Calculated properties

At the r2SCAN meta-GGA level, the (110) face of Pt₈Ni in I4/mmm (outermost layer 3 Pt, subsurface NiPt₂) shows a site-projected magnetic moment of the outermost Ni atoms of 1.25 Bohr magnetons.